Simulation summary

- gaseous Rh(CH2CHCHCH2)(NH2NH): ωB97X-D3(BJ) net dipole moment 2.40 D